DFT results

[ωB97X-D3(BJ)] gaseous Cr(OAc)3⁻, quintet, anion of: tris(acetato)chromium: zero-point energy = 4.174 eV
[ωB97X-D3(BJ)] gaseous LaCp2Br⁻, doublet, anion of: bromobis(cyclopentadienyl)lanthanum: zero-point energy = 4.556 eV
[ωB97X-D3(BJ)] gaseous AsMe2(OSiMe3)⁻, doublet, in loosely held pieces, anion of: dimethyl(trimethylsiloxy)arsine (remark: the ion is at best metastable): zero-point energy = 5.096 eV
[ωB97X-D3(BJ)] gaseous SbCl2(OtBu), name: (tert-butoxo)dichloroantimony: zero-point energy = 3.516 eV
[ωB97X-D3(BJ)] gaseous Ti(NMe2)3(SMe), name: tris(dimethylamido)(methanethiolato)titanium: zero-point energy = 7.800 eV